Formula, Symmetry, System, Functional, Remark, Result
Au6LiAg, "Cmmm, No. 65", uniaxial strain ∥ [010]: +0.75%, HSE06, -, atomic volume 17.1 Å³/atom
omega-Nb, P6/mmm, +1.5% uniaxial strain along [1-100], PBEsol, without LO-TO splitting, maximum zone-center phonon frequency (no LO-TO splitting) 198 cm-1